DFT results

* calcite-type zinc carbonate, external pressure of 15 GPa: PBEsol change in volume -9.093 %
* Pb2HgSn2Te5 (P4mm), at 4 GPa: r2SCAN change in volume -7.432 %
* KYTi2O6 (P4/mmm, no. 123), external pressure of 6 GPa: PBE change in volume -3.151 %
* La2ScAlO6 (P4/mmm), at 20 GPa: PBE change in volume -9.080 %
* 8H-ZnS (P63mc), at 8 GPa: PBEsol change in volume -8.059 %
* In2GaAlS6 (P-6m2, no. 187), external pressure of 2 GPa: PBE change in volume -2.451 %
* CuIn2SnO6 (P-6m2, no. 187), external pressure of 10 GPa: r2SCAN change in volume -5.102 %
* Pb2ZrHfO6 (P4/mmm), at 3 GPa: PBE change in volume -1.788 %
* WReS4 (P-6m2, no. 187), external pressure of 6 GPa: rev-vdW-DF2 change in volume -8.973 %
* boron subphosphide (B6P) (R-3m, no. 166), external pressure of 3 GPa: PBE change in volume -1.464 %
* CaCuSnO4 (I4mm, no. 107), external pressure of 6 GPa: PBEsol change in volume -4.058 %
* In3GaSe3S (P3m1), at 8 GPa: PBE+D3(BJ) change in volume -15.16 %
* Mn2SSe (P-6m2), at 10 GPa: PBEsol change in volume -18.15 %
* silica (SiO2) (I4/mmm, no. 139), external pressure of 9 GPa: PBEsol change in volume -6.117 %
* CdZn5O6 (P3m1, no. 156), external pressure of 16 GPa: PBE change in volume -10.05 %
* Mo3ReS8 (P-6m2, no. 187), external pressure of 0.5 GPa: PBE+D3(BJ) change in volume -0.921 %
* Al2BN3 (P3m1, no. 156), external pressure of 8 GPa: r2SCAN change in volume -3.103 %
* PtTa4C4Sn (P3m1), at 1.5 GPa: PBEsol change in volume -0.829 %
* VMoSe3S (P3m1, no. 156), external pressure of 1 GPa: PBE+D3(BJ) change in volume -1.993 %
* manganese telluride (MnTe) (P6_3/mmc, no. 194), external pressure of 2 GPa: PBEsol change in volume -4.795 %
* Ti2InN MAX phase, external pressure of 6 GPa: PBEsol change in volume -3.606 %
* MgZn2O3 (R3, no. 146), external pressure of 15 GPa: PBEsol change in volume -8.674 %
* SnGe5 (P3m1, no. 156), external pressure of 3 GPa: PBE change in volume -4.838 %
* Hf2TiMoN4 (P4mm), at 9 GPa: r2SCAN change in volume -2.998 %